First-principles data

Compound, Space group, experiment, Theory, Modulus of rigidity (G) [GPa], Young's modulus [GPa]
Ba3RhNb4O15, P4/mbm, -, r2SCAN, 83, 212
Pd15P2, #148, -, r2SCAN, 28, 80
Ni4PtCu, #38, -, r2SCAN, 89, 234
Na4CdO3, #14, -, r2SCAN+rVV10, 30, 78
In2GaVO6, #187, -, r2SCAN, 75, 200
Li2Bi4Se7, #164, -, r2SCAN+rVV10, 12, 33
SrTi11O20, P-1, -, r2SCAN+U, 77, 197
LuCoC, #14, -, PBEsol, 36, 99
AlWO3, R-3, -, r2SCAN, 168, 420
YCuS2, P21/c, -, r2SCAN, 45, 116
GaTi8N4, I4/m, -, r2SCAN, 74, 196
yttrium vanadate, #125, YVO4 (I41/amd): Young's modulus 133 GPa, r2SCAN, 64, 168